Simulation summary

CaGePt (Pnma), relaxed using the r2SCAN functional, b the shortest axis and c the longest by LAK → ρ₀λ product along a (constant mean free path approximation) 24.7 ×10⁻¹⁶ Ω m², (ρ₀λ)_b, constant mean free path 13.7 ×10⁻¹⁶ Ω m², ρλ along the c axis at constant λ 17.3 ×10⁻¹⁶ Ω m², resistivity scaling figure of merit ρλ (constant-λ approximation, from orientation-averaged σ) 17.5 ×10⁻¹⁶ Ω m²
ZrMoSi (Pnma), r2SCAN structure, axes b < a < c by HSE06 → ρ₀λ product along a (constant mean free path approximation) 20.2 ×10⁻¹⁶ Ω m², (ρ₀λ)_b, constant mean free path 32.1 ×10⁻¹⁶ Ω m², ρλ along the c axis at constant λ 23.5 ×10⁻¹⁶ Ω m², resistivity scaling figure of merit ρλ (constant-λ approximation, from orientation-averaged σ) 24.3 ×10⁻¹⁶ Ω m²
Cu4KSb2 (R-3m), after r2SCAN structural relaxation by r2SCAN → ρ₀λ product along a (constant mean free path approximation) 15.3 ×10⁻¹⁶ Ω m², ρλ along the c axis at constant λ 2820 ×10⁻¹⁶ Ω m², resistivity scaling figure of merit ρλ (constant-λ approximation, from orientation-averaged σ) 22.8 ×10⁻¹⁶ Ω m²
Hf2Ni2Sn (P4/mbm) by r²SCAN + SOC (remark: not checked against measurements; the phonons aren't converged; the lattice has imaginary phonons at 295 K in one or more functionals) → ρ₀λ product along a (constant mean free path approximation) 40.8 ×10⁻¹⁶ Ω m², ρλ along the c axis at constant λ 8.00 ×10⁻¹⁶ Ω m², direction-averaged ρ₀λ product (constant mean free path approximation) 17.2 ×10⁻¹⁶ Ω m²
Ba5Pb3 (I4/mcm), after r2SCAN structural relaxation by PBEsol (remark: the structure isn't fully relaxed) → ρ₀λ product along a (constant mean free path approximation) 82.9 ×10⁻¹⁶ Ω m², ρλ along the c axis at constant λ 211 ×10⁻¹⁶ Ω m², resistivity scaling figure of merit ρλ (constant-λ approximation, from orientation-averaged σ) 104 ×10⁻¹⁶ Ω m²
β-MoNi4, after r2SCAN structural relaxation by HSE06 → ρ₀λ product along a (constant mean free path approximation) 14.1 ×10⁻¹⁶ Ω m², ρλ along the c axis at constant λ 8.26 ×10⁻¹⁶ Ω m², resistivity scaling figure of merit ρλ (constant-λ approximation, from orientation-averaged σ) 11.4 ×10⁻¹⁶ Ω m²
Lu6MoSb2 (P-62m), after r2SCAN structural relaxation by LAK (remark: without dispersion, so weakly bound layers or chains may lie too far apart) → ρ₀λ product along a (constant mean free path approximation) 88.0 ×10⁻¹⁶ Ω m², ρλ along the c axis at constant λ 198 ×10⁻¹⁶ Ω m², resistivity scaling figure of merit ρλ (constant-λ approximation, from orientation-averaged σ) 108 ×10⁻¹⁶ Ω m²
BaNi2P4 (I4/mmm), after r2SCAN structural relaxation by PBEsol → ρ₀λ product along a (constant mean free path approximation) 17.7 ×10⁻¹⁶ Ω m², ρλ along the c axis at constant λ 20.0 ×10⁻¹⁶ Ω m², resistivity scaling figure of merit ρλ (constant-λ approximation, from orientation-averaged σ) 18.4 ×10⁻¹⁶ Ω m²
skutterudite LaOs4Sb12, after r2SCAN structural relaxation by r2SCAN → ρ₀λ figure of merit in the constant-mean-free-path approximation 35.9 ×10⁻¹⁶ Ω m²
CaCu (P21/m), relaxed using the r2SCAN functional, b the shortest axis and c the longest by r2SCAN → resistivity scaling figure of merit ρλ (constant-λ approximation, from orientation-averaged σ) 18.7 ×10⁻¹⁶ Ω m²
CuLi2Sn2 (I41/amd), after r2SCAN structural relaxation by r²SCAN + SOC → ρ₀λ product along a (constant mean free path approximation) 16.6 ×10⁻¹⁶ Ω m², ρλ along the c axis at constant λ 20.4 ×10⁻¹⁶ Ω m², resistivity scaling figure of merit ρλ (constant-λ approximation, from orientation-averaged σ) 17.7 ×10⁻¹⁶ Ω m²
PdSn4 (Ccce), relaxed using the r2SCAN functional, c the shortest axis and b the longest by LAK → ρ₀λ product along a (constant mean free path approximation) 19.2 ×10⁻¹⁶ Ω m², (ρ₀λ)_b, constant mean free path 22.9 ×10⁻¹⁶ Ω m², ρλ along the c axis at constant λ 19.9 ×10⁻¹⁶ Ω m², resistivity scaling figure of merit ρλ (constant-λ approximation, from orientation-averaged σ) 20.5 ×10⁻¹⁶ Ω m²
La3Pd5Si (Imma), r²SCAN geometry, a < c < b setting by PBEsol → ρ₀λ product along a (constant mean free path approximation) 23.9 ×10⁻¹⁶ Ω m², (ρ₀λ)_b, constant mean free path 31.1 ×10⁻¹⁶ Ω m², ρλ along the c axis at constant λ 28.4 ×10⁻¹⁶ Ω m², resistivity scaling figure of merit ρλ (constant-λ approximation, from orientation-averaged σ) 27.5 ×10⁻¹⁶ Ω m²
LiS6Ti3 (P-3m1), after r2SCAN structural relaxation by PBEsol (remark: without dispersion, so weakly bound layers or chains may lie too far apart) → ρ₀λ product along a (constant mean free path approximation) 20.4 ×10⁻¹⁶ Ω m², ρλ along the c axis at constant λ 644 ×10⁻¹⁶ Ω m², resistivity scaling figure of merit ρλ (constant-λ approximation, from orientation-averaged σ) 30.2 ×10⁻¹⁶ Ω m²
In2LiRu (Fm-3m) by r2SCAN (remark: not checked against measurements) → ρ₀λ figure of merit in the constant-mean-free-path approximation 9.89 ×10⁻¹⁶ Ω m²
CuGeTi (Pnma), relaxed using the r2SCAN functional, b the shortest axis and c the longest by r²SCAN + SOC → ρ₀λ product along a (constant mean free path approximation) 13.6 ×10⁻¹⁶ Ω m², (ρ₀λ)_b, constant mean free path 25.6 ×10⁻¹⁶ Ω m², ρλ along the c axis at constant λ 24.5 ×10⁻¹⁶ Ω m², resistivity scaling figure of merit ρλ (constant-λ approximation, from orientation-averaged σ) 19.5 ×10⁻¹⁶ Ω m²
Li2PdH2 (I4/mmm), r2SCAN structure by r2SCAN → ρ₀λ product along a (constant mean free path approximation) 25.4 ×10⁻¹⁶ Ω m², ρλ along the c axis at constant λ 466 ×10⁻¹⁶ Ω m², resistivity scaling figure of merit ρλ (constant-λ approximation, from orientation-averaged σ) 37.1 ×10⁻¹⁶ Ω m²
Th3P4-type La3Se4, after r2SCAN structural relaxation by HSE06 (remark: without dispersion, so weakly bound layers or chains may lie too far apart) → ρ₀λ figure of merit in the constant-mean-free-path approximation 25.5 ×10⁻¹⁶ Ω m²
Ir3Zr5 (P63/mcm), after r2SCAN structural relaxation by r²SCAN + SOC → ρ₀λ product along a (constant mean free path approximation) 40.2 ×10⁻¹⁶ Ω m², ρλ along the c axis at constant λ 12.9 ×10⁻¹⁶ Ω m², resistivity scaling figure of merit ρλ (constant-λ approximation, from orientation-averaged σ) 23.5 ×10⁻¹⁶ Ω m²
hexagonal rhodium monoboride by HSE06 (remark: not checked against measurements) → ρ₀λ product along a (constant mean free path approximation) 25.3 ×10⁻¹⁶ Ω m², ρλ along the c axis at constant λ 13.6 ×10⁻¹⁶ Ω m², direction-averaged ρ₀λ product (constant mean free path approximation) 19.6 ×10⁻¹⁶ Ω m²
CaInPt (Pnma), relaxed using the r2SCAN functional, b the shortest axis and c the longest by LAK → ρ₀λ product along a (constant mean free path approximation) 19.9 ×10⁻¹⁶ Ω m², (ρ₀λ)_b, constant mean free path 11.6 ×10⁻¹⁶ Ω m², ρλ along the c axis at constant λ 24.4 ×10⁻¹⁶ Ω m², resistivity scaling figure of merit ρλ (constant-λ approximation, from orientation-averaged σ) 16.9 ×10⁻¹⁶ Ω m²
NbSe3 (niobium triselenide) (P21/m), relaxed using the r2SCAN functional, b the shortest axis and c the longest by r²SCAN + SOC (remark: without dispersion, so weakly bound layers or chains may lie too far apart) → resistivity scaling figure of merit ρλ (constant-λ approximation, from orientation-averaged σ) 69.5 ×10⁻¹⁶ Ω m²
Au2Ga2In (P63/mmc), after r2SCAN structural relaxation by r2SCAN → ρ₀λ product along a (constant mean free path approximation) 10.3 ×10⁻¹⁶ Ω m², ρλ along the c axis at constant λ 19.5 ×10⁻¹⁶ Ω m², resistivity scaling figure of merit ρλ (constant-λ approximation, from orientation-averaged σ) 12.3 ×10⁻¹⁶ Ω m²
B19 IrW by r²SCAN + SOC (remark: not checked against measurements) → ρ₀λ product along a (constant mean free path approximation) 8.74 ×10⁻¹⁶ Ω m², (ρ₀λ)_b, constant mean free path 7.20 ×10⁻¹⁶ Ω m², ρλ along the c axis at constant λ 9.87 ×10⁻¹⁶ Ω m², direction-averaged ρ₀λ product (constant mean free path approximation) 8.46 ×10⁻¹⁶ Ω m²